DFT results

Within SevenNet-l3i5 (machine-learned potential), HfTaW4 [F-43m, cubic] is found to have a longitudinal acoustic velocity (polycrystalline average) of 4.431 km/s, a vt (polycrystal) of 1.984 km/s and a θD^el of 254.2 K.